Crystal, System, Functional, Remark, Defect level (+1/0) above EV of a-Si3N4 [eV]
substitutional Sb at a Si dangling-bond site back-bonded to three N atoms near the SiO2/Si3N4 interface, 6.8 Å into the amorphous Si3N4 from interface 1, r2SCAN, one site in one model; one charge is only metastable; the glass itself may hold the carrier; the same calculation in HSE06 missed its lab check, -0.30